Crystal, Symmetry, System, Theory, Remark, Result
CoCuSnBi, P3m1, "(11-20) surface, 8.1 Å film", LDA, -, work function Φ 4.67 eV
CaSn3Se4, Cmmm, "neutral Sn-on-Se antisite (next to 1 Ca and 5 Sn), 32-atom cell", HSE, -, calculated energy gap between occupied and unoccupied states 0.000 eV
Ga6AlAs7, C2, "neutral Ga-on-As antisite (site 1 of 4), 56-atom cell, from the pure elements", r²SCAN, doubtful, defect formation energy 2.64 eV
(10-11)-oriented Co3Ge2 surface, R-3m, film thickness 4.2 Å, r²SCAN, doubtful, work function Φ 4.64 eV